{"compound": "Sm5ZnBi3", "space_group": "P63/mcm, no. 193", "method": "r2SCAN meta-GGA", "ρ_calc [g/cm3]": 9.38, "ΔE vs. competing phases [meV atom⁻¹]": 29, "electronic density of states at the Fermi level N(E_F) [per eV per atom]": 0.79}